First-principles data

Task: estimate the hybrid DFT (HSE06) result for polar Pca2₁ ZrO<sub>2</sub> with cation-site fractions of 9.38% Y and 9.38% V (stress-free, one quasi-random Zr26Y3V3O64 cell, single domain, axis 1 the long one and 3 along the polarization as counted from fluorite) (remark: not checked against measurements; the polar phase is strongly distorted).
Answer: elastic constant C44 53 GPa, elastic constant C55 13 GPa and elastic constant C66 58 GPa